DFT results

Within optB88-vdW//rev-vdW-DF2, the elementary step CH3NH2* → CH2NH2* + H* on β-Mo2N(001) (Mo/N termination) (remark: not checked against measurements; the program warned about an electronic state) is found to have a ΔE of reaction with adsorbates at infinite separation of -0.01 eV. a neutral I atom interacting with a neutral Os atom in vacuum (lowest-energy state found, μ > 0 for Os(δ+) polarity) was studied in scalar-relativistic r²SCAN, where its dipole moment with the atoms 0.9 Å apart equals -4.22 D, its dipole moment with the atoms 1 Å apart equals -3.13 D, its dipole moment with the atoms 1.1 Å apart equals -1.93 D, its dipole moment with the atoms 1.2 Å apart equals -2.06 D, its dipole moment with the atoms 1.3 Å apart equals -1.31 D and its dipole moment with the atoms 1.4 Å apart equals -0.64 D. gaseous Rh(MeCp) (name: (methylcyclopentadienyl)rhodium) was studied in ωB97M-V//ωB97X-D3(BJ) (remark: the singlet is spin-contaminated, so the true gap is probably about twice this), where its E(singlet) − E(triplet) equals 0.25 eV. Within r²SCAN+rVV10, polar orthorhombic (Pca21) ZrO2 with La on 6.25% of the cation sites and Nb on 6.25% of the cation sites (stress-free, one quasi-random Zr28La2Nb2O64 cell) is found to have an effective coordination number of La of 6.8, an average bond length of La of 2.375 Å, an effective coordination number of Zr of 6.7, an average bond length of Zr of 2.147 Å, an effective coordination number of Nb of 6.2 and an average bond length of Nb of 2.038 Å. the loss of AsH3 from YCl3(AsH3) to give YCl3 in the gas phase was studied in r²SCAN-D4//ωB97X-D3(BJ) (remark: not checked against measurements), where its energy required to break the bond at T = 0 K equals 0.71 eV. Nitrogen incorporated on the oxygen sublattice next to fluorine incorporated on the oxygen sublattice in α-aluminium oxide (most favourable atomic arrangement for each defect charge) was studied in r²SCAN (remark: not checked against measurements), where its lowest eigenvalue of the elastic dipole tensor in charge state 0 (positive for lattice expansion) equals 3.6 eV, its intermediate eigenvalue of the elastic dipole tensor in charge state 0 (positive for lattice expansion) equals 6.7 eV and its largest eigenvalue of the defect force-dipole tensor at charge 0 (positive when the defect expands the lattice) equals 8.5 eV. Within r²SCAN+rVV10, an unsupported 6-cation-layer HfO2 (001) slab cleaved from the tetragonal P42/nmc phase (each surface loses 1 O per 25 Å² cell and gains 2 F per O lost, hkl referred to a 3.6 × 3.6 × 5.2 Å cell) (remark: not checked against measurements; the film left that phase as it relaxed, and what it became depends on the search) is found to have a half the slab's total excess 2D stress along the 5.04 Å lattice vector (tensile positive) of 0.11 N/m, a surface excess stress per side of the slab, at right angles to the 5.04 Å cell axis (negative if compressive) of 1.72 N/m and a magnitude of the excess stress σxy per face (x along the 5.04 Å cell edge) of 1.93 N/m. Within ωB97M-V/C-PCM//B3LYP-D4, the aqueous oxidation of the Si-As bond of SiH2(OH)-AsH2 (a cluster model of arsenic-doped silicon) by H2O2 (microsolvated by 3 additional H2O, etchant at 1 M, multistep oxidative route, not the lowest identified) (remark: this method missed its lab check; probably too high, as this functional overestimates saddles with a long O-O bond) is found to have a maximum Gibbs energy rise from the reactants or any minimum to a later transition state at 25 °C of 123.9 kJ/mol. the addition channel of the gas-phase WOCl4 + BH3 reaction leading to WH(BH2O)Cl4 was studied in transition-state theory with Eckart tunneling on ωB97M-V//ωB97X-D3(BJ) (remark: not checked against measurements; may be far slower at low pressure), where its log10 of the fraction of collisions leading to reaction at 100 °C (high-pressure limit) equals -4.8, its log10 of the fraction of collisions leading to reaction at 200 °C (high-pressure limit) equals -4.6, its log10 of the fraction of collisions leading to reaction at 300 °C (high-pressure limit) equals -4.4 and its log10 of the fraction of collisions leading to reaction at 400 °C (high-pressure limit) equals -4.3. an O vacancy near the interface of Hf0.5Zr0.5O2/SiO2 on Si(001) (0.1 Å into the amorphous SiO2 from interface 2, the first interface of SiO2 with Hf0.5Zr0.5O2, total charge +1, reaction: H in the O vacancy → the vacancy + H on a nearby anion) was studied in HISS (remark: one path at one site in one model; the products have a lower arrangement; not checked against measurements), where its reverse barrier equals 0.19 eV and its reaction energy ΔEr (EFS − EIS) equals 2.17 eV. gaseous Ru(cod)(CO)3 (name: tricarbonyl(1,5-cyclooctadiene)ruthenium) was studied in ωB97X-D3(BJ), where its distance from the Ru centre to the nearest ligand C atom equals 1.887 Å, its maximum Ru–C distance (central atom to ligand) equals 2.318 Å, its C-Ru-C bond angle (min.) equals 91 °, its largest C–Ru–C bond angle equals 105 °, its smallest C-Ru-cod angle equals 115 degrees and its largest C-Ru-cod angle equals 130 degrees. Within r²SCAN, a native oxygen interstitial next to hydrogen in an interstitial position in ordered Hf0.5Zr0.5O2 (space group Pc) (polar orthorhombic phase, alternating Hf/Zr (001) layers, charge state -1, O site coordinated by 2 Hf (2.04–2.14 Å) and 1 Zr (2.17 Å)) (remark: such values missed their lab check) is found to have an O 1s XPS binding energy shift from the pristine host (initial-state approximation, one atom 0.7 Å away from the defect center) of 0.37 eV, an O 1s XPS binding energy shift from the pristine host (initial-state approximation, one atom 1.7 Å away from the defect center) of -0.91 eV, an O 1s BE(defective) − BE(pristine), initial state only, single atom, 4th highest value of 4 kinds of site at 2.8 Å from the defect centre of -0.74 eV, an initial-state ΔBE(O 1s) w.r.t. perfect crystal (one atom at r = 2.8 Å from defect center, 3rd highest value of 4 site types at this r) of -0.36 eV, an initial-state ΔEB(O 1s) w.r.t. perfect crystal (one atom at r = 2.8 Å from defect center, 2nd highest value of 4 site types at this r) of -0.09 eV and an initial-state O 1s core-level binding-energy shift relative to the perfect crystal (single atom 2.8 Å from the defect center, highest value among 4 inequivalent sites at that distance) of 0.10 eV. the gas-phase dissociation NiPr → iPr + N (parent molecule: isopropylnitrene) was studied in ωB97M-V//ωB97X-D3(BJ) (remark: not checked against measurements), where its energy required to break the bond at T = 0 K equals 3.14 eV. The band of the O-C stretch of CH3 bonded to O (mixed with the skeletal bend at Hf bonded to five O; the 3rd highest in wavenumber of 3 such; one mode per cell) at the reacting site after the step O-H* + Hf(OMe)4 → O-Hf(OMe)3* + MeOH on (101) surface of α-cristobalite SiO2 with 4.9 Q³ silanols/nm² (supercell cross-section 1.6 nm²) was studied in GGA-PBEsol (remark: not checked against measurements; the product may have lower forms; rough, from few k-points), where its infrared intensity per cell, sum of the two in-plane polarizations equals 220 km/mol. Within rev-vdW-DF2, R-stacked bilayer WS2 halfway between the AbA BcB and AbA CaC stackings (under 0.5 GPa of vertical compressive stress, atomic planes lettered upward, capitals mark anions) (remark: not checked against measurements; sensitive to the choice of valence shells) is found to have a relative enthalpy ΔH with respect to AbA BcB stacking of 18.36 meV per unit cell and a d_int (distance between the layers' facing atomic planes) of 3.100 Å. Within B2GP-PLYP-D3(BJ)//ωB97X-D3(BJ), the gas-phase dissociative electron attachment e⁻ + SnH3(NiPr2) → SnH3⁻ + NiPr2 (remark: not checked against measurements) is found to have a thermochemical threshold at 0 K of 0.75 eV. a 5-layer stack of BN in Ab Ca Ab Bc Cb stacking (site order: bottom to top, uppercase = anion) was studied in r²SCAN+rVV10 (remark: not checked against measurements), where its average electrostatic potential at the atoms of layer 2 relative to those of layer 1 (layers numbered from the bottom) equals -90.4 mV, its interlayer charge transfer (electrons moving from layer 1 up to layer 2) equals 2.99 ×10¹² cm⁻², its average electrostatic potential at the atoms of layer 3 relative to those of layer 2 (layers numbered from the bottom) equals 122.4 mV, its interlayer charge transfer (electrons moving from layer 2 up to layer 3) equals -3.26 ×10¹² cm⁻², its average electrostatic potential at the atoms of layer 4 relative to those of layer 3 (layers numbered from the bottom) equals 121.5 mV and its interlayer charge transfer (electrons moving from layer 3 up to layer 4) equals -3.22 ×10¹² cm⁻². V_S defect in a suspended 1T-PtS2 monolayer was studied in r²SCAN+rVV10, where its ground-state charge for electron chemical potential at midgap equals 0.00 e. Within r²SCAN, molybdenum incorporated on the zirconium sublattice in baddeleyite (zirconium oxide) (M_tot = 1 μ_B at q = +1, M_tot = 2 μ_B at q = 0) (remark: the host also self-traps holes; such barriers missed their lab check, and real ones can be far lower) is found to have an activation barrier for capture of a hole at charge 0, Marcus model of 0.40 eV. Within BEEF-vdW + harmonic transition-state theory on rescaled rev-vdW-DF2 geometries and vibrations, inward diffusion of C at the Mo(110) surface (1.8 C atoms/nm², from its most stable site on the surface to that up to 2.15 Å deep) is found to have a decadic logarithm of the 200 °C rate coefficient in s⁻¹ of -5.1, a decadic logarithm of the 300 °C rate coefficient in s⁻¹ of -2.0 and a decadic logarithm of the 400 °C rate coefficient in s⁻¹ of 0.2. a neutral Ge atom interacting with a neutral Sb atom in vacuum (lowest electronic state found, relative to the separated-atom limit) was studied in scalar-relativistic ωB97M-V (remark: not checked against measurements), where its interaction energy ΔE_int at 0.7 Å equals 786.3 eV, its interaction energy ΔE_int at 0.8 Å equals 480.9 eV, its interaction energy ΔE_int at 0.9 Å equals 293.1 eV, its interaction energy ΔE_int at 1 Å equals 180.2 eV, its interaction energy ΔE_int at 1.1 Å equals 113.0 eV and its interaction energy ΔE_int at 1.2 Å equals 72.20 eV. Within PBE0-D3(BJ)/SMD//B3LYP-D4 with no outer waters, the ligand-exchange equilibrium [MoO2(OH)2(H2O)] + C3H4O4 ⇌ [MoO2(C3H3O4)(OH)(H2O)] + H2O in water (ligand, in any protonation state: malonate) (remark: not checked against measurements, and ωB97M-V/SMD's mean absolute error on binding constants is 8.1 log units) is found to have a log K at 25 °C of -0.7. Within HSE, an O vacancy near the interface of HfO2/SiO2 on the (001) surface of Si (1.6 Å into the amorphous HfO2 from interface 2, the first interface of SiO2 with HfO2, total charge +1, reaction: H in the O vacancy → the vacancy + H on a nearby anion) (remark: one path at one site in one model; not checked against measurements) is found to have an Ea (forward) of 2.86 eV, a reverse barrier of 0.71 eV and a reaction energy ΔEr (EFS − EIS) of 2.14 eV. Within LAK, NiCuSb2 (space group P-3m1) (remark: not checked against measurements) is found to have a SF, summed over both spins of 25.2 Å⁻², a vF (Fermi-surface average) of 9.30 ×10⁵ m/s and a g(EF), electronic density of states per atom at the Fermi level of 0.336 states/(eV atom). Within a collision-limit estimate on PBE0-D3(BJ), the gas-phase reaction LaCl3(CO) → LaCl3 + CO (remark: not checked against measurements) is found to have an upper-limit estimate of log10(k∞ / s⁻¹) at T = 200 °C of 12.0 and an upper-limit estimate of log10(k∞ / s⁻¹) at T = 300 °C of 12.9. Within ωB97X-D3(BJ), the gas-phase ligand-exchange TS for SiHCl3 + SiH2I2 → SiCl3I + SiH3I (on the singlet potential energy surface) is found to have a d(Si–H) of the breaking bond of 1.60 Å, a Mayer bond order of the breaking Si–H bond of 0.49, a d(Si–I) of the breaking bond of 2.74 Å, a Mayer bond order of the breaking Si–I bond of 0.65, a d(Si–I) of the forming bond of 2.74 Å and a forming-bond Si-I Mayer BO of 0.65. Within rev-vdW-DF2, the band of the N-C stretch of CH3 bonded to N (mixed with the rock of CH3 bonded to C; the higher in wavenumber of 2 such; one mode per cell) at the reacting site after the step Hf(NEtMe)4 → Hf(NEtMe)3* + NEtMe* on bare (0001)-oriented β-Si3N4 surface (supercell cross-section 1.5 nm²) (remark: such values missed their lab check in r2SCAN+rVV10; the product may have lower forms) is found to have a harmonic frequency of 1006 cm-1. the gas-phase dissociation SiMe(NMe2)2 → SiMe(NMe2) + NMe2 was studied in B2GP-PLYP-D3(BJ)//ωB97X-D3(BJ) (remark: not checked against measurements), where its energy required to break the bond at T = 0 K equals 2.26 eV. polar orthorhombic (Pca21) Hf0.5Zr0.5O2 with Cd on 3.12% of the cation sites and compensating vacancies on 1.56% of the O sites (stress-free, one quasi-random Zr16Hf15CdO63 cell) was studied in r²SCAN+rVV10, where its V/N_cation equals 33.63 Å3 and its average polar anion displacement relative to the fluorite structure equals 0.278 Å. Nitrogen incorporated on the silicon sublattice in zinc-blende Si0.5Ge0.5 (space group F-43m) (an ordered alloy, charge +1, atom: Si with 4 Ge at 2.39 to 2.45 Å, 3.8 Å from the defect) was studied in HSE06 ΔSCF on r²SCAN geometries (remark: such values missed their lab check; one k-point can split like atoms by about 0.3 eV; the frozen core may make Si's shifts 10 to 20% too large), where its Si 2p binding energy shift with respect to the pristine bulk equals 0.28 eV. the OH adlayer on the Si-terminated HfSi(210) surface (b < c < a) (cell cross-section 1.07 nm^2) was studied in RPBE//rev-vdW-DF2 (remark: not checked against measurements; the surface itself rearranges; at best metastable in rev-vdW-DF2), where its adlayer formation energy per adsorbate at 13.1/nm², with gaseous H2O and H2 as reference states equals -0.43 eV and its adlayer formation energy per adsorbate at 15.0/nm², with gaseous H2O and H2 as reference states equals -0.39 eV. Within rev-vdW-DF2, inward diffusion of H at the Al/Ni-terminated NiAl(110) surface (1.4 H atoms/nm², from its most stable site on the surface to that up to 2.15 Å deep) (remark: not checked against measurements) is found to have an overall classical barrier height (ZPE excluded) of 1.24 eV, a ZPE correction to the activation energy of 0 eV and a pre-exp. factor (300 °C) of 7.4e+12 s⁻¹.